Computed values

Si₀.₅Ge₀.₅(100)-(2×1) with one H on each dimer atom, then O added at 1.6 per nm², recoil ejection of SiH from the surface, outward-normal kick to the whole SiH group, 2 Si-Ge and 1 Si-O bonds to the surface, Si 1.36 Å below the highest atom, 1.22 nm² cell, 0 K; DFT-r2SCAN (remark: Bader's method divides the host's own bonds unreliably); q(Si) of the kicked atom (Bader partitioning, before recoil): 1.71 e; average net atomic charge (Bader) per Ge atom bonded to it before the recoil is applied: 0.00 e